First-principles data

DFT-PBE predicts that W2CoNi (P4/mmm) (remark: not the ground state) has an elastic modulus C13 of 175.5 GPa, an elastic modulus C33 of 444.1 GPa and an elastic modulus C44 of 83.66 GPa.
DFT (r2SCAN) gives NaPb (P4/mmm) an elastic modulus C13 of 16.10 GPa, an elastic modulus C33 of 43.74 GPa, an elastic modulus C44 of 14.37 GPa, a Poisson's ratio ν_H in the Hill approximation of 0.270, a polycrystalline longitudinal sound velocity of 2.669 km s⁻¹ and a transverse elastic wave velocity in the polycrystal of 1.499 km s⁻¹.
DFT-PBEsol predicts that NbSeF2 (P4/mmm, no. 123) has an elastic modulus C13 of 20.61 GPa, an elastic modulus C33 of 313.2 GPa, an elastic modulus C44 of 25.77 GPa, a Poisson's ratio ν_H in the Hill approximation of 0.316, a polycrystalline longitudinal sound velocity of 6.076 km s⁻¹ and a transverse elastic wave velocity in the polycrystal of 3.149 km s⁻¹.
DFT-PBE gives HfNbC2 (P4/mmm) an elastic modulus C13 of 108.4 GPa, an elastic modulus C33 of 612.7 GPa, an elastic modulus C44 of 178.6 GPa, a Poisson's ratio ν_H in the Hill approximation of 0.201, a polycrystalline longitudinal sound velocity of 7.222 km s⁻¹ and a transverse elastic wave velocity in the polycrystal of 4.418 km s⁻¹.
DFT-PBEsol predicts that Li3BiTe3 (R3c, no. 161) has an elastic modulus C13 of 10.75 GPa, an elastic modulus C33 of 29.07 GPa and an elastic modulus C44 of 9.34 GPa.
PBE+D3(BJ) gives InGa3S4 (P3m1) an elastic modulus C13 of 11.98 GPa, an elastic modulus C33 of 37.19 GPa, an elastic modulus C44 of 10.70 GPa and a Poisson's ratio ν_H in the Hill approximation of 0.249.
DFT (r2SCAN) gives HfWSi (P3m1, no. 156) an elastic modulus C13 of 143.8 GPa, an elastic modulus C33 of 263.2 GPa, an elastic modulus C44 of 90.12 GPa, a Poisson's ratio ν_H in the Hill approximation of 0.404, a polycrystalline longitudinal sound velocity of 4.141 km s⁻¹ and a transverse elastic wave velocity in the polycrystal of 1.665 km s⁻¹.
DFT-PBE predicts that Pb2CGe (R3m, no. 160) has an elastic modulus C13 of 29.56 GPa, an elastic modulus C33 of 87.62 GPa, an elastic modulus C44 of 19.65 GPa, a Poisson's ratio ν_H in the Hill approximation of 0.310, a polycrystalline longitudinal sound velocity of 3.097 km s⁻¹ and a transverse elastic wave velocity in the polycrystal of 1.624 km s⁻¹.